{"compound": "otherwise H-saturated Si(001)(2×1) containing rebonded SB steps", "system": "reaction SiH3CH3(g) → SiH2CH3* + H* (dissociative adsorption) at two neighbouring rebonded atoms at a step's foot (bare Ge and bare Ge), 4.73 nm² simulation cell", "method": "rev-vdW-DF2//r2SCAN+rVV10", "remark": "not checked against measurements", "pre-reaction adsorption energy, negative when bound [eV]": -0.61, "energy of the product relative to the separated reactants [eV]": -1.88}
{"compound": "Si(111) with one Cl bonded to every outermost Si atom", "system": "etch step (*Si)2SiCl2 + F2(g) → (*Si)SiCl2F + *SiF (F2 breaking the Si-Si back bond; once the site has reacted with 1 Cl2), in-plane supercell area: 1.15 nm2", "method": "RPBE//r2SCAN+rVV10", "remark": "not checked against measurements; an adsorbed atom starts beneath the surface; includes the strain of a crowded layer", "binding energy of the reactant on the surface before reaction (negative if bound) [eV]": 0.08, "reaction energy ΔE = E(product) − E(separated reactants), most favorable site found [eV]": -6.71}
{"compound": "bare Ge(100), with buckled dimers (p(2×2))", "system": "etch step PF3(g) → F (on 1 Ge) + PF2 (on 1 Ge) (PF3 breaking its P-F bond), 1.28 nm² cell", "method": "rev-vdW-DF2//r2SCAN+rVV10", "remark": "not checked against measurements", "initial-state adsorption energy E_ad (negative for binding) [eV]": -0.52, "E(product) − E(separated reactants) [eV]": -0.40}
{"compound": "α-cristobalite SiO2(101) with 4.9 single silanols per nm²", "system": "etch step (*O)3Si(OCH3) + HF(g) → (*O)2SiF(OCH3) + *OH (HF breaking the Si-O back bond), 1.63 nm² cell", "method": "rev-vdW-DF2//r2SCAN+rVV10", "remark": "not checked against measurements", "initial-state adsorption energy E_ad (negative for binding) [eV]": -0.70, "E(product) − E(separated reactants) [eV]": 0.36, "reaction energy E_rxn of product formation at the best site located, referenced to infinitely separated reactants [eV]": -0.31}
{"compound": "β-Si3N4 (0001) surface with OH and NH densities of 6.0 and 6.0 nm⁻², respectively", "system": "reaction O-H* + SiMe3(NMe2) → O-SiMe3* + HNMe2 (first ligand exchange), 1.50 nm² simulation cell", "method": "r2SCAN+rVV10", "remark": "not checked against measurements", "pre-reaction adsorption energy, negative when bound [eV]": -0.93, "reaction energy after desorption of the gaseous product, relative to the separated reactants [eV]": -0.91, "E(separated products, best site found) − E(separated reactants) [eV]": -1.02, "product-complex energy relative to the separated reactants (products adsorbed, not yet desorbed) [eV]": -1.81, "desorption energy of the gas-phase product [eV]": 0.90}
{"compound": "SiC (4H polytype, (0001) face, H-covered)", "system": "reaction NH2(g) + H* → NH3(g) (abstraction by a radical) at a surface Si atom, computational cell spanning 0.98 nm^2", "method": "HSE06-D3(BJ)//r2SCAN+rVV10", "remark": "not checked against measurements", "reactant E_ad (negative for exothermic adsorption) [eV]": -0.14, "ΔE from infinitely separated reactants to infinitely separated products [eV]": -0.91, "reaction energy ΔE from non-interacting reactants to adsorbed products, desorption not included [eV]": -1.06, "E_des of the gas-phase product [eV]": 0.15}
{"compound": "hydroxylated rutile SnO2(110) with 4.7 terminal and 4.7 bridging OH groups per nm²", "system": "reaction (O)2Sn(NMe2)2* + H2O → (O)2Sn(NMe2)(OH)* + HNMe2 (co-reactant's ligand exchange; following O-H* + Sn(NMe2)4 → O-Sn(NMe2)3* + HNMe2 and then O-H* + O-Sn(NMe2)3* → (O)2Sn(NMe2)2* + HNMe2; the grafted Sn is bonded to two O of the surface), 1.29 nm² simulation cell", "method": "rev-vdW-DF2//r2SCAN+rVV10", "remark": "not checked against measurements; sensitive to the slab's thickness; the starting fragment isn't quite the equation's", "pre-reaction adsorption energy, negative when bound [eV]": -0.76, "reaction energy after desorption of the gaseous product, relative to the separated reactants [eV]": -0.13, "E(separated products, best site found) − E(separated reactants) [eV]": -0.23, "product-complex energy relative to the separated reactants (products adsorbed, not yet desorbed) [eV]": -1.01, "desorption energy of the gas-phase product [eV]": 0.88}
{"compound": "bare a-Al2O3 slab", "system": "ligand transfer O* + SF4 → O-SF3* + F*, which hands F to a top Al atom (originally bonded to 3 O), in-plane supercell area: 1.11 nm2", "method": "RPBE//r2SCAN+rVV10", "remark": "not checked against measurements; a ligand has nearly transferred in the adsorbed state; one patch of a glass that a learned potential made", "binding energy of the reactant on the surface before reaction (negative if bound) [eV]": -0.21}
{"compound": "amorphous InGaZnO4 with an OH coverage of 6.9 nm⁻²", "system": "etch step *In + *OH + HCl(g) → *In-Cl + H2O(g) (HCl turning OH into H2O, with its Cl going to In), in-plane supercell area: 1.16 nm2", "method": "r2SCAN+rVV10", "remark": "not checked against measurements; one patch of a glass that a learned potential made; the surface is metastable, as it has a lower form", "binding energy of the reactant on the surface before reaction (negative if bound) [eV]": -0.48, "ΔE_r from isolated reactants to desorbed products [eV]": -1.05, "final-state energy before desorption, relative to the separated reactants [eV]": -1.53, "desorption energy of the volatile product [eV]": 0.48}
{"compound": "clean Si(001)-2×1 with one As atom just underneath the site", "system": "reaction PH3(g) → PH2* + H* (dissociative adsorption) at the two atoms of one dimer (bare Si and bare Si), 2.36 nm² simulation cell", "method": "rev-vdW-DF2//r2SCAN+rVV10", "remark": "not checked against measurements", "pre-reaction adsorption energy, negative when bound [eV]": -1.10, "energy of the product relative to the separated reactants [eV]": -1.97}